At the SevenNet-l3i5 (machine-learned potential) level, InAlGa₂O₆ (#8) (uniaxial strain ∥ [100]: +3.6%, transverse dimensions constant) shows an energy relative to the unstrained cell of 9.159 meV/atom and a uniaxial stress, positive in tension of 6.838 GPa.

At the PBEsol level, orthorhombic SrRuO₃ (-1.2% (100) biaxial strain) shows a density of states within about 0.4 eV of the Fermi level of 0.819 states/eV per atom, an energy relative to the unstrained cell of 2.642 meV/atom and a mean in-plane stress, positive in tension of -2.730 GPa.